Simulation summary

[DFT (r2SCAN)] MgAlCrS4 (space group Imma), 600 K: lattice thermal conductivity within one 100 nm grain (a) = 4.2 W/(m K), lattice thermal conductivity within one 100 nm grain (b) = 4.9 W/(m K), lattice thermal conductivity within one 100 nm grain (c) = 4.3 W/(m K)
[r²SCAN+U] InCr(BO3)2 (space group R-3), 300 K: lattice thermal conductivity within one 100 nm grain (a) = 12 W/(m K), lattice thermal conductivity within one 100 nm grain (b) = 12 W/(m K), lattice thermal conductivity within one 100 nm grain (c) = 8.2 W/(m K)